DFT results

cubic SiC (F4̄3m), recoiling C atom, bonded to 4 Si, 184-atom cell at 0 K, kicked along [0.75 0.4 1], 54° from pointing at a bonded neighbour, on a line that passes 1.0 Å from the C atom 2.9 Å ahead, one trajectory after a recoil of 27.1 eV
functional: r2SCAN
remark: not checked against measurements; run without spin, though a magnetic state lies lower
stored energy E_stored of the displacement damage after structural relaxation: 11.53 eV

first transition state in the aqueous cleavage of the Si-O bond of Si(CH3)2(OH)-OSiH3 (a cluster model of a low-k organosilicate) by F⁻, 3 further explicit waters, etchant at 1 mol/L, associative path; at this point: Si-F forms
functional: B3LYP-D4/C-PCM
silicon–oxygen separation along the bond to the leaving group: 1.724 Å
magnitude of the imaginary vibrational frequency: 140 cm-1
incipient Si–F bond length: 2.191 Å
entering group–reaction centre–leaving group angle: 171 deg